Relaxed structures from a DFT study of In at the Σ5 (001) twist grain boundary in fcc Rh

They can include metastable forms and reference structures, such as a clean host or a free molecule. Learned potentials proposed many of the starting structures, and made any amorphous part.

A periodic cell (InRh149), relaxed in r2SCAN with the first 20 atoms held:
150
Lattice="6.0093 6.0093 0 -6.0093 6.0093 0 -1.7949 2.9904 29.013" pbc="T T T"
Rh 1.199 3.612 0.053
Rh 1.199 9.621 0.053
Rh -1.803 6.61 1.849
Rh 4.206 6.611 1.849
Rh 0.623 1.818 2.097
Rh -0.586 4.186 2.097
Rh -4.228 5.393 2.096
Rh 1.781 5.392 2.096
Rh 0.623 7.827 2.097
Rh -3.02 9.035 2.098
Rh 2.989 9.035 2.098
Rh -0.586 10.195 2.097
Rh -1.814 4.178 28.816
Rh -4.18 5.386 28.814
Rh -3.021 7.82 28.818
Rh 2.988 7.82 28.818
Rh -5.389 9.029 28.817
Rh 0.62 9.029 28.817
Rh -1.814 10.187 28.816
Rh -4.18 11.394 28.814
Rh -1.206 2.391 3.91
Rh -2.4 4.822 3.913
Rh 3.609 4.822 3.912
Rh -0.013 6.012 3.912
Rh -3.594 7.207 3.912
Rh 2.415 7.206 3.913
Rh -1.206 8.401 3.91
Rh 1.203 9.615 3.95
Rh -0.012 12.021 3.913
Rh 1.203 3.606 3.951
Rh 0.6 1.795 5.821
Rh -0.608 4.209 5.821
Rh -4.204 5.416 5.825
Rh 1.805 5.416 5.825
Rh -1.802 6.61 5.822
Rh 4.207 6.609 5.822
Rh 0.6 7.805 5.822
Rh -2.997 9.011 5.822
Rh 3.012 9.012 5.82
Rh -0.609 10.218 5.822
Rh -1.195 2.404 7.713
Rh 1.197 3.606 7.722
Rh -2.41 4.803 7.718
Rh 0 6.009 7.72
Rh -3.599 7.217 7.721
Rh 2.409 7.217 7.719
Rh -1.195 8.413 7.718
Rh 1.197 9.616 7.723
Rh -2.41 10.812 7.72
Rh 0 12.018 7.719
Rh -0.597 4.211 9.618
Rh -4.207 5.41 9.617
Rh 1.803 5.41 9.616
Rh -1.804 6.602 9.614
Rh 4.202 6.607 9.613
Rh -5.404 7.808 9.619
Rh 0.61 7.811 9.619
Rh -3.012 9.016 9.619
Rh 3.001 9.019 9.619
Rh -0.6 10.225 9.619
Rh -1.202 2.404 11.497
Rh 1.197 3.618 11.523
Rh -2.413 4.803 11.522
Rh 0.014 6.004 11.528
Rh -3.613 7.197 11.528
Rh 2.411 7.199 11.52
Rh -1.202 8.413 11.491
Rh 1.21 9.629 11.531
Rh -2.414 10.826 11.528
Rh 0.012 12.027 11.522
Rh -1.796 6.607 13.328
Rh 0.606 7.82 13.327
Rh -3.006 9.008 13.325
Rh -0.608 10.22 13.329
Rh -0.616 4.19 13.356
Rh 4.221 6.628 13.357
Rh -5.424 7.831 13.359
Rh 3.024 8.998 13.357
Rh -4.206 5.408 13.598
Rh 1.804 5.408 13.597
Rh -1.198 2.396 15.411
In -1.198 8.407 15.39
Rh -2.438 5.916 15.64
Rh 1.291 7.165 15.639
Rh -3.688 9.645 15.64
Rh 0.045 10.894 15.642
Rh -0.009 4.835 15.663
Rh -4.769 7.215 15.662
Rh 2.374 9.594 15.664
Rh -2.385 11.975 15.662
Rh -1.803 4.183 17.49
Rh -4.202 5.4 17.521
Rh 1.807 5.4 17.518
Rh -0.592 6.602 17.497
Rh -3.002 7.802 17.497
Rh 3.024 7.8 17.488
Rh -5.419 9.01 17.489
Rh 0.607 9.008 17.498
Rh -1.803 10.207 17.497
Rh -0.593 12.626 17.489
Rh -1.196 2.395 19.409
Rh 0.002 4.789 19.403
Rh -2.388 6.006 19.398
Rh -4.815 7.205 19.404
Rh 1.202 7.213 19.399
Rh -1.196 8.405 19.395
Rh -3.597 9.596 19.397
Rh 2.42 9.604 19.403
Rh -0.007 10.806 19.399
Rh -2.397 12.022 19.403
Rh -1.805 4.199 21.296
Rh -4.202 5.401 21.297
Rh 1.807 5.401 21.297
Rh -0.59 6.602 21.298
Rh -3 7.797 21.294
Rh 3.01 7.797 21.295
Rh -5.405 9.013 21.295
Rh 0.605 9.012 21.294
Rh -1.804 10.209 21.294
Rh -0.589 12.612 21.3
Rh 0.009 4.801 23.195
Rh -2.399 5.996 23.195
Rh -4.803 7.21 23.195
Rh 1.205 7.21 23.195
Rh -7.213 8.405 23.193
Rh -1.203 8.405 23.19
Rh -3.601 9.607 23.192
Rh 2.407 9.606 23.192
Rh 0.01 10.809 23.195
Rh -2.398 12.005 23.195
Rh -1.79 4.2 25.091
Rh -4.204 5.409 25.093
Rh -0.599 6.603 25.088
Rh -2.999 7.799 25.088
Rh 3.011 7.797 25.089
Rh -5.413 9.005 25.091
Rh 0.597 9.003 25.09
Rh -1.789 10.21 25.09
Rh -4.205 11.418 25.093
Rh -0.597 12.613 25.089
Rh 0 4.814 27.002
Rh -2.387 6.007 27.001
Rh -4.816 7.2 27.001
Rh 1.192 7.2 27.001
Rh -7.203 8.392 27.003
Rh -1.194 8.392 27.002
Rh -3.601 9.607 26.964
Rh 2.408 9.607 26.964
Rh 0.001 10.823 27.002
Rh -2.387 12.015 27.001

A periodic cell (InRh149), relaxed in r2SCAN with the first 20 atoms held:
150
Lattice="6.0093 6.0093 0 -6.0093 6.0093 0 -1.7949 2.9904 29.013" pbc="T T T"
Rh 1.199 3.612 0.053
Rh 1.199 9.621 0.053
Rh -1.803 6.61 1.849
Rh 4.206 6.611 1.849
Rh 0.623 1.818 2.097
Rh -0.586 4.186 2.097
Rh -4.228 5.393 2.096
Rh 1.781 5.392 2.096
Rh 0.623 7.827 2.097
Rh -3.02 9.035 2.098
Rh 2.989 9.035 2.098
Rh -0.586 10.195 2.097
Rh -1.814 4.178 28.816
Rh -4.18 5.386 28.814
Rh -3.021 7.82 28.818
Rh 2.988 7.82 28.818
Rh -5.389 9.029 28.817
Rh 0.62 9.029 28.817
Rh -1.814 10.187 28.816
Rh -4.18 11.394 28.814
Rh -1.206 2.391 3.909
Rh -2.4 4.82 3.913
Rh 3.61 4.823 3.913
Rh -0.013 6.011 3.913
Rh -3.593 7.205 3.913
Rh 2.413 7.207 3.913
Rh -1.206 8.4 3.908
Rh -0.012 12.023 3.913
Rh 1.204 3.606 3.951
Rh 1.202 9.616 3.95
Rh 0.601 1.796 5.822
Rh -0.608 4.209 5.822
Rh -4.204 5.416 5.825
Rh 1.806 5.417 5.827
Rh -1.802 6.61 5.822
Rh 4.207 6.609 5.823
Rh 0.6 7.805 5.822
Rh -2.997 9.012 5.822
Rh 3.012 9.011 5.822
Rh -0.609 10.218 5.821
Rh -1.195 2.404 7.717
Rh 1.196 3.607 7.724
Rh -2.41 4.801 7.719
Rh -0.001 6.01 7.721
Rh -3.597 7.217 7.72
Rh 2.411 7.218 7.722
Rh -1.195 8.414 7.718
Rh 1.195 9.616 7.723
Rh -2.41 10.811 7.72
Rh 0 12.02 7.72
Rh -0.598 4.218 9.62
Rh -4.206 5.41 9.611
Rh 1.803 5.41 9.625
Rh -1.814 6.61 9.61
Rh 4.203 6.601 9.615
Rh -5.407 7.802 9.615
Rh 0.612 7.809 9.62
Rh -3.015 9.019 9.62
Rh 3.003 9.027 9.615
Rh -0.59 10.218 9.615
Rh -1.203 2.405 11.496
Rh 1.199 3.605 11.52
Rh -2.415 4.806 11.526
Rh 0.001 6.015 11.519
Rh -3.601 7.196 11.527
Rh 2.408 7.212 11.519
Rh -1.202 8.414 11.497
Rh 1.198 9.63 11.529
Rh -2.4 10.816 11.518
Rh 0.015 12.025 11.527
Rh -0.686 4.169 13.376
Rh -1.77 6.598 13.354
Rh 4.29 6.65 13.375
Rh -5.395 7.848 13.355
Rh 0.563 7.899 13.378
Rh -2.964 8.93 13.375
Rh 2.994 8.981 13.352
Rh -0.634 10.231 13.354
Rh -4.205 5.409 13.605
In 1.803 5.407 13.627
Rh -1.197 2.395 15.416
Rh -1.198 8.403 15.419
Rh 0.002 4.806 15.691
Rh -2.415 5.983 15.66
Rh -4.785 7.184 15.656
Rh 1.214 7.206 15.688
Rh -3.609 9.603 15.688
Rh 2.391 9.623 15.659
Rh 0.023 10.823 15.662
Rh -2.394 12.002 15.689
Rh -1.805 4.184 17.493
Rh -4.201 5.399 17.518
Rh 1.808 5.399 17.524
Rh -0.603 6.616 17.487
Rh -2.987 7.798 17.495
Rh 3.024 7.812 17.487
Rh -5.416 8.996 17.488
Rh 0.594 9.01 17.496
Rh -1.791 10.191 17.487
Rh -0.589 12.623 17.492
Rh -1.195 2.394 19.403
Rh -0.005 4.798 19.398
Rh -2.394 6.005 19.399
Rh -4.807 7.205 19.4
Rh 1.206 7.21 19.4
Rh -1.196 8.404 19.403
Rh -3.599 9.597 19.399
Rh 2.413 9.602 19.399
Rh -0.001 10.804 19.399
Rh -2.39 12.012 19.398
Rh -1.802 4.198 21.296
Rh -4.202 5.401 21.301
Rh 1.808 5.4 21.296
Rh -0.59 6.602 21.299
Rh -3 7.798 21.296
Rh 3.01 7.798 21.294
Rh -5.404 9.01 21.294
Rh 0.605 9.01 21.296
Rh -1.803 10.208 21.294
Rh -0.592 12.611 21.301
Rh 0.011 4.8 23.195
Rh -2.398 5.996 23.195
Rh -4.803 7.209 23.196
Rh 1.207 7.209 23.195
Rh -7.213 8.405 23.192
Rh -1.203 8.404 23.192
Rh -3.601 9.606 23.192
Rh 2.409 9.606 23.193
Rh 0.01 10.808 23.196
Rh -2.398 12.004 23.195
Rh -1.789 4.2 25.09
Rh -4.204 5.408 25.091
Rh -0.597 6.602 25.089
Rh -2.998 7.797 25.088
Rh 3.011 7.797 25.09
Rh -5.412 9.004 25.091
Rh 0.597 9.003 25.09
Rh -1.79 10.21 25.091
Rh -4.204 11.418 25.091
Rh -0.598 12.613 25.088
Rh 0.001 4.813 27.002
Rh -2.387 6.006 27
Rh -4.816 7.2 27.001
Rh 1.193 7.2 27.002
Rh -7.203 8.392 27.002
Rh -1.194 8.392 27.002
Rh -3.601 9.607 26.964
Rh 2.408 9.607 26.964
Rh 0.001 10.823 27.002
Rh -2.386 12.015 27.001

A periodic cell (InRh149), relaxed in r2SCAN with the first 20 atoms held:
150
Lattice="6.0093 6.0093 0 -6.0093 6.0093 0 -1.7949 2.9904 29.013" pbc="T T T"
Rh 1.199 3.612 0.053
Rh 1.199 9.621 0.053
Rh -1.803 6.61 1.849
Rh 4.206 6.611 1.849
Rh 0.623 1.818 2.097
Rh -0.586 4.186 2.097
Rh -4.228 5.393 2.096
Rh 1.781 5.392 2.096
Rh 0.623 7.827 2.097
Rh -3.02 9.035 2.098
Rh 2.989 9.035 2.098
Rh -0.586 10.195 2.097
Rh -1.814 4.178 28.816
Rh -4.18 5.386 28.814
Rh -3.021 7.82 28.818
Rh 2.988 7.82 28.818
Rh -5.389 9.029 28.817
Rh 0.62 9.029 28.817
Rh -1.814 10.187 28.816
Rh -4.18 11.394 28.814
Rh -1.211 2.392 3.91
Rh 1.198 3.608 3.95
Rh -2.405 4.823 3.912
Rh 3.604 4.823 3.911
Rh -0.018 6.014 3.912
Rh -3.6 7.208 3.912
Rh 2.409 7.208 3.913
Rh -1.21 8.402 3.909
Rh 1.199 9.617 3.95
Rh -0.018 12.023 3.912
Rh 0.591 1.799 5.819
Rh -0.619 4.212 5.819
Rh -4.213 5.419 5.825
Rh 1.795 5.419 5.825
Rh -1.811 6.613 5.821
Rh 4.197 6.612 5.822
Rh 0.59 7.808 5.821
Rh -3.006 9.016 5.819
Rh 3.003 9.015 5.821
Rh -0.617 10.221 5.819
Rh -1.211 2.407 7.714
Rh 1.18 3.611 7.719
Rh -2.424 4.808 7.718
Rh -0.014 6.014 7.72
Rh -3.613 7.224 7.716
Rh 2.396 7.222 7.72
Rh -1.208 8.418 7.716
Rh 1.183 9.62 7.722
Rh -2.424 10.817 7.716
Rh -0.013 12.023 7.717
Rh -0.62 4.215 9.614
Rh -4.227 5.42 9.617
Rh 1.784 5.414 9.615
Rh -1.826 6.608 9.61
Rh 4.19 6.611 9.612
Rh -5.419 7.817 9.617
Rh 0.588 7.817 9.62
Rh -3.035 9.024 9.611
Rh 2.979 9.024 9.618
Rh -0.618 10.236 9.616
Rh -1.225 2.414 11.494
Rh 1.182 3.615 11.526
Rh -2.433 4.821 11.528
Rh -0.012 6.004 11.52
Rh -3.632 7.201 11.533
Rh 2.383 7.201 11.522
Rh -1.251 8.434 11.471
Rh 1.186 9.657 11.522
Rh -2.436 10.83 11.527
Rh -0.008 12.03 11.535
Rh -1.798 6.63 13.348
Rh 4.197 6.645 13.342
Rh 0.533 7.862 13.251
Rh -3.007 8.993 13.348
Rh 2.986 8.999 13.344
Rh -0.643 4.195 13.351
Rh -5.444 7.842 13.366
Rh -0.657 10.22 13.367
Rh -4.224 5.416 13.593
Rh 1.784 5.387 13.555
Rh -1.211 2.351 15.406
Rh -1.236 8.427 15.401
In 1.295 7.187 15.575
Rh -2.314 11.91 15.636
Rh 0.018 4.742 15.665
Rh -2.369 6.003 15.662
Rh -4.76 7.177 15.655
Rh -3.629 9.616 15.662
Rh 2.452 9.687 15.659
Rh 0.086 10.798 15.666
Rh -1.771 4.183 17.494
Rh -4.165 5.403 17.534
Rh 1.841 5.367 17.544
Rh -0.593 6.603 17.502
Rh -2.964 7.806 17.485
Rh 3.082 7.8 17.509
Rh -5.399 8.985 17.492
Rh 0.623 9.01 17.514
Rh -1.768 10.171 17.485
Rh -0.573 12.602 17.48
Rh -1.159 2.392 19.411
Rh 0.021 4.796 19.401
Rh -2.384 5.993 19.417
Rh -4.784 7.205 19.408
Rh 1.228 7.2 19.392
Rh -1.169 8.391 19.402
Rh -3.57 9.58 19.407
Rh 2.432 9.586 19.401
Rh 0.014 10.811 19.404
Rh -2.372 12.007 19.394
Rh -1.784 4.191 21.3
Rh -4.178 5.394 21.297
Rh 1.827 5.395 21.3
Rh -0.572 6.596 21.301
Rh -2.982 7.798 21.298
Rh 3.028 7.791 21.297
Rh -5.39 9.005 21.296
Rh 0.622 9.005 21.296
Rh -1.785 10.203 21.297
Rh -0.572 12.6 21.3
Rh 0.025 4.794 23.198
Rh -2.383 5.991 23.198
Rh -4.79 7.205 23.199
Rh 1.22 7.204 23.197
Rh -7.2 8.399 23.194
Rh -1.189 8.4 23.192
Rh -3.588 9.602 23.195
Rh 2.421 9.6 23.194
Rh 0.026 10.804 23.195
Rh -2.383 12 23.196
Rh -1.779 4.197 25.095
Rh -4.193 5.405 25.092
Rh -0.588 6.601 25.089
Rh -2.989 7.795 25.09
Rh 3.022 7.793 25.09
Rh -5.403 8.999 25.093
Rh 0.608 9.001 25.091
Rh -1.78 10.206 25.096
Rh -4.195 11.414 25.092
Rh -0.587 12.607 25.089
Rh 0.006 4.812 27.003
Rh -2.382 6.005 27.001
Rh -4.811 7.198 27.003
Rh 1.198 7.198 27.001
Rh -7.199 8.39 27.003
Rh -1.189 8.389 27.004
Rh -3.597 9.605 26.964
Rh 2.413 9.605 26.965
Rh 0.006 10.821 27.002
Rh -2.382 12.014 27.002

A periodic cell (InRh149), relaxed in r2SCAN with the first 20 atoms held:
150
Lattice="6.0093 6.0093 0 -6.0093 6.0093 0 -1.7949 2.9904 29.013" pbc="T T T"
Rh 1.199 3.612 0.053
Rh 1.199 9.621 0.053
Rh -1.803 6.61 1.849
Rh 4.206 6.611 1.849
Rh 0.623 1.818 2.097
Rh -0.586 4.186 2.097
Rh -4.228 5.393 2.096
Rh 1.781 5.392 2.096
Rh 0.623 7.827 2.097
Rh -3.02 9.035 2.098
Rh 2.989 9.035 2.098
Rh -0.586 10.195 2.097
Rh -1.814 4.178 28.816
Rh -4.18 5.386 28.814
Rh -3.021 7.82 28.818
Rh 2.988 7.82 28.818
Rh -5.389 9.029 28.817
Rh 0.62 9.029 28.817
Rh -1.814 10.187 28.816
Rh -4.18 11.394 28.814
Rh -1.208 2.387 3.91
Rh -2.402 4.817 3.912
Rh 3.607 4.817 3.912
Rh -0.014 6.007 3.912
Rh -3.597 7.202 3.912
Rh 2.413 7.201 3.912
Rh -1.208 8.395 3.909
Rh 1.201 9.611 3.95
Rh -0.015 12.017 3.912
Rh 1.201 3.602 3.95
Rh 0.596 1.786 5.821
Rh -0.612 4.199 5.821
Rh -4.208 5.407 5.825
Rh 1.801 5.406 5.825
Rh -1.805 6.6 5.821
Rh 4.203 6.601 5.82
Rh 0.597 7.795 5.821
Rh -3.001 9.002 5.819
Rh 3.009 9.003 5.819
Rh -0.612 10.209 5.819
Rh -1.201 2.391 7.716
Rh 1.191 3.592 7.723
Rh -2.414 4.79 7.718
Rh -0.005 5.996 7.72
Rh -3.605 7.203 7.719
Rh 2.404 7.203 7.718
Rh -1.2 8.398 7.714
Rh 1.191 9.604 7.72
Rh -2.415 10.796 7.715
Rh -0.007 12.005 7.716
Rh -0.607 4.194 9.62
Rh -4.218 5.39 9.617
Rh 1.798 5.392 9.615
Rh -1.812 6.585 9.612
Rh 4.197 6.581 9.606
Rh -5.406 7.79 9.615
Rh 0.601 7.797 9.616
Rh -3.013 8.998 9.614
Rh 2.985 8.999 9.616
Rh -0.606 10.207 9.617
Rh -1.224 2.356 11.471
Rh 1.21 3.594 11.521
Rh -2.444 4.793 11.518
Rh 0.009 5.991 11.521
Rh -3.618 7.18 11.528
Rh 2.392 7.176 11.526
Rh -1.213 8.392 11.493
Rh 1.193 9.608 11.536
Rh -2.412 10.798 11.525
Rh 0.008 11.994 11.534
Rh -0.649 4.141 13.249
Rh -1.788 6.592 13.344
Rh 4.226 6.607 13.349
Rh -5.429 7.819 13.349
Rh 0.567 7.807 13.343
Rh -2.992 8.972 13.35
Rh 3.003 8.959 13.367
Rh -0.63 10.181 13.365
Rh -4.214 5.389 13.593
Rh 1.82 5.39 13.556
Rh -1.222 2.357 15.399
Rh -1.154 8.389 15.406
In 0.021 4.885 15.578
Rh 1.306 7.285 15.636
Rh -2.481 6.044 15.655
Rh -4.808 7.232 15.662
Rh -3.543 9.619 15.664
Rh 2.418 9.686 15.667
Rh 0.031 10.852 15.657
Rh -2.409 11.981 15.66
Rh -1.806 4.215 17.514
Rh -4.206 5.438 17.533
Rh 1.841 5.431 17.544
Rh -0.595 6.674 17.509
Rh -2.986 7.83 17.492
Rh 3.044 7.833 17.486
Rh -5.404 9.008 17.505
Rh 0.615 9.026 17.482
Rh -1.779 10.209 17.49
Rh -0.598 12.647 17.486
Rh -1.184 2.422 19.402
Rh 0.005 4.82 19.39
Rh -2.378 6.025 19.401
Rh -4.794 7.217 19.418
Rh 1.21 7.228 19.396
Rh -1.193 8.44 19.411
Rh -3.597 9.624 19.4
Rh 2.406 9.617 19.404
Rh 0 10.828 19.407
Rh -2.373 12.041 19.408
Rh -1.797 4.215 21.295
Rh -4.196 5.424 21.296
Rh 1.813 5.42 21.3
Rh -0.584 6.621 21.301
Rh -2.992 7.816 21.301
Rh 3.014 7.816 21.297
Rh -5.398 9.029 21.297
Rh 0.616 9.03 21.296
Rh -1.797 10.222 21.296
Rh -0.591 12.629 21.303
Rh 0.015 4.813 23.197
Rh -2.393 6.009 23.197
Rh -4.799 7.224 23.197
Rh 1.211 7.224 23.197
Rh -7.208 8.419 23.192
Rh -1.198 8.418 23.194
Rh -3.596 9.621 23.195
Rh 2.414 9.622 23.193
Rh 0.015 10.822 23.199
Rh -2.395 12.019 23.198
Rh -1.787 4.211 25.091
Rh -4.201 5.419 25.092
Rh -0.593 6.613 25.089
Rh -2.995 7.806 25.093
Rh 3.014 7.807 25.094
Rh -5.411 9.013 25.092
Rh 0.602 9.014 25.092
Rh -1.786 10.218 25.093
Rh -4.201 11.426 25.092
Rh -0.595 12.621 25.089
Rh 0.002 4.819 27.003
Rh -2.384 6.011 27.002
Rh -4.815 7.205 27.001
Rh 1.194 7.204 27.003
Rh -7.201 8.397 27.003
Rh -1.192 8.397 27.002
Rh -3.6 9.612 26.964
Rh 2.41 9.612 26.964
Rh 0.002 10.829 27.004
Rh -2.385 12.02 27.001

A periodic cell (InRh149), relaxed in r2SCAN with the first 20 atoms held:
150
Lattice="6.0093 6.0093 0 -6.0093 6.0093 0 -1.7949 2.9904 29.013" pbc="T T T"
Rh 1.199 3.612 0.053
Rh 1.199 9.621 0.053
Rh -1.803 6.61 1.849
Rh 4.206 6.611 1.849
Rh 0.623 1.818 2.097
Rh -0.586 4.186 2.097
Rh -4.228 5.393 2.096
Rh 1.781 5.392 2.096
Rh 0.623 7.827 2.097
Rh -3.02 9.035 2.098
Rh 2.989 9.035 2.098
Rh -0.586 10.195 2.097
Rh -1.814 4.178 28.816
Rh -4.18 5.386 28.814
Rh -3.021 7.82 28.818
Rh 2.988 7.82 28.818
Rh -5.389 9.029 28.817
Rh 0.62 9.029 28.817
Rh -1.814 10.187 28.816
Rh -4.18 11.394 28.814
Rh -1.204 2.396 3.91
Rh 1.204 3.611 3.95
Rh -2.398 4.827 3.912
Rh 3.611 4.827 3.912
Rh -0.011 6.017 3.912
Rh -3.593 7.211 3.912
Rh 2.417 7.211 3.912
Rh -1.204 8.406 3.91
Rh 1.205 9.62 3.95
Rh -0.011 12.026 3.912
Rh 0.603 1.804 5.821
Rh -0.604 4.218 5.819
Rh -4.201 5.426 5.825
Rh 1.809 5.427 5.825
Rh -1.799 6.62 5.82
Rh 4.21 6.62 5.822
Rh 0.604 7.815 5.819
Rh -2.995 9.022 5.82
Rh 3.016 9.022 5.82
Rh -0.606 10.228 5.82
Rh -1.191 2.418 7.716
Rh 1.201 3.622 7.72
Rh -2.404 4.817 7.715
Rh 0.004 6.027 7.716
Rh -3.595 7.231 7.717
Rh 2.414 7.232 7.721
Rh -1.192 8.429 7.714
Rh 1.201 9.631 7.722
Rh -2.406 10.826 7.719
Rh 0.003 12.032 7.72
Rh -0.594 4.239 9.611
Rh -4.197 5.431 9.617
Rh 1.805 5.429 9.615
Rh -1.799 6.623 9.613
Rh 4.211 6.625 9.614
Rh -5.39 7.83 9.616
Rh 0.608 7.831 9.614
Rh -3.006 9.032 9.617
Rh 3.001 9.039 9.615
Rh -0.594 10.244 9.617
Rh -1.183 2.453 11.472
Rh 1.212 3.642 11.53
Rh -2.411 4.838 11.533
Rh 0.009 6.033 11.526
Rh -3.598 7.22 11.534
Rh 2.395 7.225 11.519
Rh -1.194 8.437 11.494
Rh 1.214 9.648 11.53
Rh -2.412 10.841 11.521
Rh 0.04 12.039 11.519
Rh 4.253 6.681 13.251
Rh -2.97 9.025 13.341
Rh 3.025 9.011 13.347
Rh -0.617 10.239 13.344
Rh -0.624 4.213 13.35
Rh -1.777 6.65 13.365
Rh -5.407 7.871 13.37
Rh 0.589 7.858 13.353
Rh -4.198 5.428 13.592
Rh 1.785 5.429 13.556
Rh -1.174 2.432 15.402
Rh -1.241 8.418 15.406
Rh -3.7 9.521 15.639
In -2.414 11.918 15.575
Rh 0.017 4.825 15.662
Rh -2.423 5.953 15.654
Rh -4.812 7.121 15.664
Rh 1.148 7.187 15.661
Rh 2.413 9.573 15.665
Rh 0.089 10.762 15.656
Rh -1.796 4.16 17.486
Rh -4.197 5.36 17.533
Rh 1.775 5.367 17.544
Rh -0.615 6.597 17.49
Rh -3.007 7.78 17.48
Rh 3.01 7.799 17.504
Rh -5.438 8.973 17.487
Rh 0.593 8.976 17.494
Rh -1.799 10.132 17.509
Rh -0.588 12.591 17.512
Rh -1.207 2.366 19.401
Rh -0.022 4.768 19.407
Rh -2.394 5.981 19.407
Rh -4.799 7.189 19.405
Rh 1.204 7.183 19.402
Rh -1.198 8.367 19.41
Rh -3.604 9.578 19.394
Rh 2.401 9.59 19.417
Rh -0.016 10.784 19.401
Rh -2.399 11.989 19.39
Rh -1.802 4.179 21.299
Rh -4.207 5.376 21.296
Rh 1.803 5.38 21.299
Rh -0.596 6.587 21.3
Rh -3.011 7.778 21.296
Rh 3.003 7.779 21.297
Rh -5.409 8.992 21.296
Rh 0.598 8.991 21.3
Rh -1.809 10.188 21.296
Rh -0.596 12.594 21.3
Rh 0.007 4.785 23.198
Rh -2.403 5.981 23.199
Rh -4.808 7.193 23.196
Rh 1.201 7.194 23.197
Rh -7.217 8.39 23.192
Rh -1.209 8.391 23.194
Rh -3.606 9.591 23.194
Rh 2.404 9.59 23.195
Rh 0.005 10.795 23.196
Rh -2.403 11.99 23.197
Rh -1.792 4.19 25.092
Rh -4.207 5.398 25.092
Rh -0.601 6.593 25.09
Rh -3.003 7.786 25.09
Rh 3.01 7.787 25.09
Rh -5.416 8.994 25.095
Rh 0.594 8.994 25.095
Rh -1.794 10.199 25.092
Rh -4.207 11.409 25.092
Rh -0.6 12.601 25.088
Rh 0 4.808 27.002
Rh -2.388 6.001 27.002
Rh -4.819 7.195 27.002
Rh 1.191 7.194 27.002
Rh -7.205 8.386 27.004
Rh -1.195 8.387 27.003
Rh -3.602 9.603 26.964
Rh 2.407 9.602 26.963
Rh 0 10.818 27.003
Rh -2.388 12.01 27.001
